crystal & system & method & remark & result \\
\hline
Sb at the Sn site of monolayer SnS in its puckered, phosphorene-type phase (free-standing) & - & DFT-HSE06 & one charge is never the lowest in HSE06 (negative U); such values missed their lab check & (+1/0) defect level above the top of the valence band 1.64 eV; (+1/0) defect level below the bottom of the conduction band 0.59 eV; vacuum-referenced (+1/0) charge transition level -3.57 eV; (0/-1) defect level above the top of the valence band 1.41 eV; (0/-1) defect level below the bottom of the conduction band 0.82 eV; vacuum-referenced (0/-1) charge transition level -3.80 eV \\
perovskite-phase SrTiO₃ with Ga occupying 1 of the Ti sites and F occupying 1 of the O sites in 4 formula units & lowest-energy ordering sampled, stress-free Pm structure, pseudocubic axes labeled so that a ≤ b ≤ c & PBEsol on r2SCAN+rVV10 geometries & not checked against measurements & mean Born effective charge Z*_aa of Ga 4.27 e; avg. Ga Born effective charge (BEC, bb component) 4.42 e; mean Z*_cc(Ga) 3.56 e; mean Born effective charge Z*_aa of O -3.01 e; avg. O Born effective charge (BEC, bb component) -2.96 e; mean Z*_cc(O) -2.67 e \\
the aqueous cleavage of the Si-O bond of SiH(OH)2-OSiH3 (a cluster model of hydrogen silsesquioxane) by HF with H3O⁺ & 3 further explicit waters, etchant at 1 mol/L, its parts already together, associative path & ωB97M-V/SMD//B3LYP-D4 & this method missed its lab check & electronic energy of the entrance-channel complex relative to the separated-reactant asymptote -38.5 kJ mol⁻¹; electronic energy of the first transition structure (Si–F formation accompanied by H transfer) measured from the reactants at infinite separation -9.9 kJ mol⁻¹; ΔE_el (separated reactants → INT1 adduct) -33.5 kJ mol⁻¹; TS2 electronic energy (H transfer, vs. free reactants) -28.1 kJ mol⁻¹; E_el(INT2, adduct) − E_el(separated reactants) -39.1 kJ mol⁻¹; ΔE(TS3, Si–O cleavage) relative to isolated reactants -36.5 kJ mol⁻¹ \\
3C-SiC & Te substitutional on C (TeC), charge state +1, 1 unpaired electron, free-carrier scattering neglected, defect concentration 1 × 10²⁰ cm⁻³ & r2SCAN + T-matrix and Boltzmann transport & this method missed its lab check on dopants that give free carriers; leaves out scattering by the defect's spin or reorientation & avg. phonon-defect scattering rate (ΔM only, f = 2 THz) 1.5 ns⁻¹; avg. phonon-defect scattering rate (ΔM only, f = 3 THz) 13 ns⁻¹; avg. phonon-defect scattering rate (ΔM only, f = 4 THz) 110 ns⁻¹; avg. phonon-defect scattering rate (ΔM only, f = 6 THz) 270 ns⁻¹; avg. phonon-defect scattering rate (ΔM only, f = 8 THz) 79 ns⁻¹; avg. phonon-defect scattering rate (ΔM only, f = 12 THz) 75 ns⁻¹ \\
low-density a-InGaZnO₄ (ρ = 4.75 g/cm³) & O atom (bonded to 1 In, 1 Ga and 1 Zn; 3.06 Å from the defect) at interstitial H (charge -1; as a hydroxyl; nearest metals Ga at 2.4 Å, Zn at 2.6 Å, In at 2.6 Å, Ga at 3.0 Å and Ga at 3.1 Å) & DFT-r2SCAN & such values missed their lab check; a learned potential made the glass; metals trap two of the electrons, and in HSE06 such forms are almost never as stable as charge +1; includes a lasting rearrangement of the glass & C_Q(¹⁷O) 3.97 MHz; quadrupole asymmetry parameter η 0.52 \\
V_O in a-In-Ga-Zn-O (In:Ga:Zn = 1:4:1) & realization no. 3 of the 174-atom cell & DD-PBE0 + transition-state theory with r2SCAN prefactors & a learned potential made the glass; not checked against measurements & log10 of the defect diffusivity in cm²/s, charge +2, 100 °C -21.5; log10 of the defect diffusivity in cm²/s, charge +2, 200 °C -17.3; log10 of the defect diffusivity in cm²/s, charge +2, 300 °C -14.4; log10 of the defect diffusivity in cm²/s, charge +2, 400 °C -12.4 \\
single gas-phase pair of neutral He and Ne atoms & energies in the center-of-mass system, classical scattering by the repulsive branch of the lowest state identified & scalar-relativistic Hartree-Fock & the same calculation in r2SCAN missed its lab check on noble gases' repulsion below 80 eV & momentum transfer cross-section σ_mt at a collision energy of 100 eV 0.811 Å²; momentum transfer cross-section σ_mt at a collision energy of 300 eV 0.311 Å²; momentum transfer cross-section σ_mt at a collision energy of 1000 eV 0.101 Å²; momentum transfer cross-section σ_mt at a collision energy of 3000 eV 0.0279 Å² \\
Σ5 (11 7 0)/(13 1 0)[001] asymmetric tilt grain boundary in bcc Mo & - & r2SCAN + Landauer transport & this method missed its lab check; may not be converged & Sharvin-corrected specific resistance 0.882 fΩ m²; average electron reflection coefficient, incident from the (11 7 0) grain 50.9 %; average electron reflection coefficient, incident from the (13 1 0) grain 52.6 %; areal Landauer conductance 0.5865 ×10¹⁵ S/m² \\
InMe3 adsorbed on fluorinated monoclinic HfO2(-111), with 18.3 F per nm² & molecular adsorption, coverage 0.76 nm⁻² & r2SCAN+rVV10 & partly dissociated, with a bond stretched by over 18%; the surface is metastable, as it has a lower form; at best metastable, as a reacted form is lower in r2SCAN+rVV10; a bond of the surface opens & minimum C-Hf distance between adsorbate C and surface Hf 2.29 angstrom; minimum In-F distance between adsorbate In and surface F 2.27 angstrom; largest In-C bond length change, adsorbed minus free molecule 0.556 angstrom \\
amorphous Ga-Zn oxide (Ga:Zn = 5:1) & Ga atom (bonded to 5 O; 3.17 Å from the defect) at interstitial H (charge -1; as a hydroxyl; nearest metals Ga at 2.3 Å, Zn at 2.8 Å, Ga at 3.0 Å, Ga at 3.1 Å and Ga at 3.1 Å) & HSE06 on r2SCAN geometries & such values missed their lab check; a learned potential made the glass; metals trap two of the electrons, and in HSE06 such forms are almost never as stable as charge +1 & ⁷¹Ga NMR quadrupolar coupling parameter C_Q 20.6 MHz \\
Σ73 (661)[1-10] symmetric tilt grain boundary in fcc Al & - & DFT-r2SCAN & not checked against measurements & work of separation, W_sep 1.74 J/m2 \\
monoclinic P21/c ZrO₂ with 9.38% cation-site Ni doping and 4.69% of O sites vacant for charge compensation & relaxed lattice parameters and positions (zero stress), one Zr₂₉Ni₃O₆₁ SQS, no configurational averaging & HSE06 on r2SCAN+rVV10 geometries & not checked against measurements & ΔE_HOMO relative to the polar Pca2_1 phase, aligned at the anions -0.03 eV; CBM relative to the polar Pca21 phase's CBM, anion-aligned -0.31 eV \\
threefold-coordinated Ge site (two Ge neighbors, one O neighbor) with Cl added to its dangling bond near the SiO₂/Ge(001) boundary & 0.6 Å deep in Ge, measured from interface 1 & HISS & one site in one model; shallow levels aren't counted; a lower structure may be missing & charge state of lowest formation energy over the whole Ge band gap 0.00 e \\
Si(100)-(2×1):Cl with one Cl on each dimer atom & etch step (*Ge)2SiCl2 + Cl(g) → (*Ge)SiCl3 + *Ge• (Cl• breaking the Si-Ge back bond, from the Si side; once the site has reacted with 1 Cl2; Ge in place of two of the site's Si neighbours), A = 1.18 nm² per surface cell & transition-state theory on HSE06-D3(BJ)//r2SCAN+rVV10 with a ωB97M-V cluster correction & r2SCAN+rVV10 missed its lab check on barriers; includes the strain of a crowded layer; semilocal DFT tends to lower or remove radicals' barriers; the path was followed in a higher electronic state; the saddle may be that of another motion & log10 of the surface reaction rate constant in s⁻¹ at 25 °C, from the adsorbed state 11.3; log10 of the surface reaction rate constant in s⁻¹ at 250 °C, from the adsorbed state 11.7; log10 of the surface reaction rate constant in s⁻¹ at 600 °C, from the adsorbed state 11.9 \\
the reaction ZnCl* → Zn* + Cl* on W(110) & - & r2SCAN+rVV10//rev-vdW-DF2 & this method puts whole depositions too far uphill & Δ_rE for separately adsorbed species -0.59 eV \\
extra aluminum atom in amorphous SiO₂ with an OH content of one group per six Si atoms & average of the lowest-energy sites of the cells & r2SCAN+rVV10 on r2SCAN geometries & not checked against measurements; the glass is a bond-switching model & (+3/+1) defect level above the top of the valence band 0.90 eV \\
RuAl(110) (clean surface) & surface Ru atom (bonded to H, 6 Al and 4 Ru; level with the adsorbate-free surface's top heavy atom; one of 2 alike) beside reacted SiH2Cl2 (split into ClSi (on Ru), 2 × H (on Ru) and Cl (on Al and Ru)), surface concentration Γ = 1.00 nm⁻² & PBEsol ΔSCF on r2SCAN+rVV10 geometries & its lab check passed, but had no case like this; its calibration, in a metal, may not carry over; other products may be lower & Ru 3d5/2 core-level binding energy relative to E_F (calibrated against one experimental peak) 278.63 eV \\
gas-phase EI fragmentation CoCl₂(PH₃) + e⁻ → [CoCl(PH₃)]⁺ + Cl + 2e⁻ & - & B2GP-PLYP-D3(BJ)//ωB97X-D3(BJ) & not checked against measurements & E_th (thermochemical, 0 K) 10.98 eV \\
amorphous 10:1:1 indium-gallium-zinc oxide & O atom (neighbours In at 2.15 Å (which has 6 O), In at 2.17 Å (5 O), In at 2.26 Å (6 O), In at 2.42 Å (6 O)), sample 3, generated by quenching, no defect introduced, smeared by 1 eV, energy axis anchored to the peak position measured for ZnO & r2SCAN with half a core hole & such values missed their lab check; a learned potential made the glass & O K-edge absorption onset at a cross section of 0.25 Mb 531.16 eV; E_centroid (O K-edge XAS, 528–548 eV) 538.08 eV; photon energy of the 1st of 3 absorption maxima at the oxygen K edge 533.2 eV; O K-edge NEXAFS peak energy (2nd peak out of 3) 538.1 eV; hν at O K-edge XAS peak 3 of 3 540.9 eV \\
c-In₂O₃ & Pd substitutional on In (PdIn), In site with S₆ symmetry, charge state +1, free-carrier scattering neglected, defect concentration 1 × 10²⁰ cm⁻³ & PBEsol (partly with r2SCAN force constants) + T-matrix and Boltzmann transport & the same calculation in r2SCAN missed its lab check on dopants that give free carriers; the defect's scattering is probably a little low & mean inverse phonon lifetime at 0.5 THz from defect-induced force-constant changes alone 0.022 ns⁻¹; mean inverse phonon lifetime at 1 THz from defect-induced force-constant changes alone 0.29 ns⁻¹; mean inverse phonon lifetime at 1.5 THz from defect-induced force-constant changes alone 1.2 ns⁻¹; mean inverse phonon lifetime at 2 THz from defect-induced force-constant changes alone 3.6 ns⁻¹; mean inverse phonon lifetime at 3 THz from defect-induced force-constant changes alone 25 ns⁻¹; mean inverse phonon lifetime at 4 THz from defect-induced force-constant changes alone 38 ns⁻¹ \\
Ta(NH₂)(HI)/ε-TaN(101̄1) (N-terminated surface) & - & r2SCAN+rVV10//rev-vdW-DF2 & the same calculation in rev-vdW-DF2 missed its lab check & E_f (vs. Ta(s), HI(g), NH₃(g), H₂(g)) -1.61 eV \\
wurtzite-structure GaN with 8.33% of its cation sites occupied by Y & (0001) film, +2% biaxial strain, one Ga₄₄Y₄N₄₈ SQS & DFT-PBEsol & not checked against measurements & ε_⊥^S (static, E ⊥ c) 11.37; clamped static relative permittivity along the c axis 12.85 \\
ligand-exchange equilibrium [Hf(OH)₂(H₂O)₆]²⁺ + C₄H₆O₆ ⇌ [Hf(C₄H₄O₆)(H₂O)₆]²⁺ + 2 H₂O in water & ligand, in any protonation state: L-tartrate & LC-ωPBE-D3(BJ)/SMD//B3LYP-D4 with no outer waters & not checked against measurements, and ωB97M-V/SMD's mean absolute error on binding constants is 8.1 log units & base-10 logarithm of the equilibrium constant at 25 °C 8.7 \\
gas-phase reaction AlMe2(nPr) → AlMe2 + nPr & - & a collision-limit estimate on r2SCAN-D4//PBE0-D3(BJ) & not checked against measurements & log10(k∞,max/s⁻¹) at 200 °C -13.5; log10(k∞,max/s⁻¹) at 300 °C -7.8; log10(k∞,max/s⁻¹) at 400 °C -3.8 \\
free-standing Hf₀.₅Zr₀.₅O₂ slab (parent phase: antipolar orthorhombic Pbca, orientation: (001), cation layers: 6) & indexing cell: 10.0 × 5.2 × 5.1 Å, cation order: alternating Hf/Zr planes, biaxial strain: -1.5%, adsorbates: none & r2SCAN+rVV10 & not checked against measurements & in-plane stress along the 5.16 Å cell edge in the bulk crystal at the same strain (tensile positive) -8.44 GPa; in-plane stress perpendicular to the 5.16 Å cell edge in the bulk crystal at the same strain (tensile positive) -7.07 GPa; absolute off-diagonal in-plane stress σ_xy of the equally strained bulk crystal (x ∥ 5.16 Å lattice vector) 0.01 GPa; tensile (+) or compressive (−) surface stress along the cell's 5.16 Å axis -0.69 N/m; surface stress σ_s perpendicular to the 5.16 Å cell vector (negative if compressive) 2.29 N/m; unsigned shear surface stress along the cell's 5.16 Å side 0.01 N/m \\
gaseous SiPhF3 & name: trifluoro(phenyl)silane & ωB97M-V//ωB97X-D3(BJ) & the ion is at best metastable & C-centred 2p character of the orbital holding the additional electron in the structurally relaxed anion 86 %; Si-centred 3p character of the orbital holding the additional electron in the structurally relaxed anion 7 %; added-electron orbital character not attributable to occupied free-atom shells (geometry-optimized anion) 5 %; rms radius of the anion orbital holding the extra electron after geometry relaxation 2.2 angstrom \\
non-crystalline In-Zn oxide of metal composition In:Zn = 1:1 & In atom (neighbours O at 2.08, 2.14, 2.15, 2.17 and 2.24 Å; nearest metal In at 3.16 Å; 2.18 Å from the defect) at an O vacancy (charge +1; the missing O was bonded to 4 In; nearest metals In at 1.9 Å, In at 2.2 Å, In at 2.7 Å, In at 2.7 Å and Zn at 3.1 Å) & HSE06 on r2SCAN geometries & not checked against measurements; a learned potential made the glass; it may ionize in a larger cell; this method's Ga and In couplings were 30 to 70% too small in two measured radicals; the isotropic part lacks core polarization; this form is never the stable one in HSE06 & Fermi contact term for ¹¹⁵In 449 MHz; ¹¹⁵In HFCC (smallest-magnitude principal component) 432 MHz; ¹¹⁵In hyperfine interaction along the principal axis of second-strongest coupling 433 MHz; A_max(¹¹⁵In) (hyperfine principal value of largest magnitude) 481 MHz \\
reaction Rh(hfac)(CO)2* → Rh(CF3C(O)CC(CF3)O)(CO)2* + H* on Rh(211) & hfac: hexafluoroacetylacetonate & rev-vdW-DF2 & this method missed its lab check & E_TS − E_IS, with the adsorbed reactant as initial state 1.26 eV; transition-state energy relative to the gas-phase reactant -2.63 eV \\
single Sn atom on freestanding monolayer 1H-WSe₂ with one W and its six coordinating Se atoms removed & - & rev-vdW-DF2 on r2SCAN+rVV10 geometries & the same calculation in r2SCAN+rVV10 missed its lab check; the empty opening is metastable & −ΔE_ads at the most stable site, relative to the free atom 6.78 eV; energy of the most strongly bound site measured from the adatom state on the pristine sheet -5.80 eV \\
amorphous 5:1:3 indium-gallium-zinc oxide & In atom (bonded to 4 O; to 5 O without the defect; 2.56 Å from the defect) at an O vacancy holding two H (charge 0; as two H on metals; the missing O was bonded to 3 In and 1 Zn; nearest metals In at 1.9 Å, In at 2.5 Å, In at 2.5 Å, Zn at 2.6 Å and In at 3.6 Å) & DFT-r2SCAN & not checked against measurements; a learned potential made the glass; with the core hole its sign may differ & initial-state ΔBE(In 1s) vs. the In mean in the defect-free film 0.47 eV; initial-state chemical shift of the In 1s XPS binding energy from the same atom's defect-free value 0.27 eV \\
monoclinic (P21/c) Hf0.5Zr0.5O2 with La on 12.5% of the cation sites, Si on 6.25% of the cation sites and compensating vacancies on 3.12% of the O sites & stress-free, one quasi-random Hf13Zr13La4Si2O62 cell & r2SCAN+rVV10 & - & β 98.9 degrees; cell volume normalised by the number of cation sites 35.93 Å3 \\
α-cristobalite SiO2(101) with 4.9 single silanols per nm² & reaction O-SiMe2(NMe2)* + H2O2 → O-SiMe(NMe2)(OMe)* + H2O (oxidant's insertion; following O-H* + SiMe2(NMe2)2 → O-SiMe2(NMe2)* + HNMe2; the grafted Si is bonded to one O of the surface), 1.63 nm² cell & transition-state theory on ωB97M-V//r2SCAN+rVV10 & not checked against measurements; a structure isn't fully relaxed & lg(r/s⁻¹) per free surface site, gas → TS, 1 Torr, 100 °C -25.3; lg(r/s⁻¹) per free surface site, gas → TS, 1 Torr, 200 °C -19.6; lg(r/s⁻¹) per free surface site, gas → TS, 1 Torr, 300 °C -15.9; lg(r/s⁻¹) per free surface site, gas → TS, 1 Torr, 400 °C -13.2; log10 of the surface reaction rate constant in s⁻¹, starting from the adsorbed state, at 100 °C -22.0; log10 of the surface reaction rate constant in s⁻¹, starting from the adsorbed state, at 200 °C -14.7 \\